DFT results

Calculations on near-interfacial O_i defect in an a-HfO2/a-SiO2 stack (5.3 Å into the amorphous HfO2 from interface 1, bonded to 2 O at charge +2, bonded to 3 Hf at charge -2) with HISS (remark: one site in one model; a metastable level in HSE06; the defect moves or rebonds away from this site; the same calculation in HSE06 missed its lab check) yield a defect level (-1/-2) above EV of a-HfO2 of 1.71 eV.
Calculations on oxygen vacancy near the a-HfO2/a-Al2O3 interface (0.1 Å into the amorphous Al2O3 from interface 1) with HSE06 (remark: one site in one model; a metastable level; a nearby site is lower; a lower state of another sort isn't counted; this method missed its lab check) yield a defect level (+1/0) above EV of a-HfO2 of 3.93 eV.
With HSE06+D3(BJ), we obtain for V_O near the interface of amorphous HfO2 deposited on monolayer WSe2 (2.0 Å into the amorphous HfO2 from interface 1, at a site bonded to 3 Hf) (remark: one site in one model; one charge is only metastable; the defect moves or rebonds away from this site; includes a wider rearrangement of the stack; a lower structure may be missing; this method missed its lab check) a defect level (+2/0) above EV of a-HfO2 of 4.20 eV and an EC − Et (+2/0, a-HfO2) of 1.36 eV.
Calculations on O_i near the a-HfO2/1L-MoS2 interface (0.1 Å into the monolayer MoS2 from interface 2, bonded to 3 Hf at charge +2, bonded to 3 Hf at charge -2) with HSE06+D3(BJ) (remark: one site in one model; a metastable level; includes a wider rearrangement of the stack; the defect moves or rebonds away from this site; this method missed its lab check) yield a defect level (+1/0) above EV of a-HfO2 of 1.01 eV and an EC − Et (+1/0, a-HfO2) of 4.55 eV.